AlGaNP (Cc) was studied in PBEsol (remark: without LO-TO splitting), where its top optical phonon equals 660 cm-1.
AgAsO4Zn (I-4) (+0.75% equibiaxial strain in (001)) was studied in HSE06, where its calculated band gap equals 2.82 eV.